Simulation summary

Pu2AsO2 in No. 164; r2SCAN; Pu-6d N(E_F) per eV per Pu atom: 0.079; Pu-5f N(E_F) per eV per Pu atom: 1.92; As-4s N(E_F) per eV per As atom: 0.009; As-4p N(E_F) per eV per As atom: 0.10; O-2p N(E_F) per eV per O atom: 0.034
Pt9In2Al in P4/mmm; r2SCAN; formation energy from the elements: -0.53 eV/atom